t-HfO2, C_Hf center by r2SCAN (remark: this charge state isn't settled) => closest carbon–oxygen distance, charge state -2 1.34 Å, C off-site displacement, q = -2 0.68 Å, closest carbon–oxygen distance, charge state -3 1.43 Å, C off-site displacement, q = -3 0.75 Å
ZrO2 (No. 29), C_i center by DD-RSH-CAM => closest carbon–oxygen distance, charge state +4 1.25 Å, closest carbon–oxygen distance, charge state +2 1.28 Å, closest carbon–oxygen distance, charge state 0 1.27 Å, closest carbon–oxygen distance, charge state -2 1.36 Å
YAG (Al5Y3O12) (No. 230), C_Y center by DD-RSH-CAM => closest carbon–oxygen distance, charge state +1 1.26 Å, C off-site displacement, q = +1 1.62 Å, closest carbon–oxygen distance, charge state 0 1.35 Å, C off-site displacement, q = 0 1.36 Å, closest carbon–oxygen distance, charge state -1 1.35 Å, C off-site displacement, q = -1 0.90 Å